compound  space group  case  functional  remark  net magnetic moment μ [μB/atom]
BaCo2Ge  P6_3/mmc, hexagonal  P = 6 GPa  DFT-PBEsol  doubtful  0.29